First-principles data

ScTi2AlO6 (space group R3), in the unit cell of ScTi2VO6 / DFT-r2SCAN / net moment 0.2 μB per atom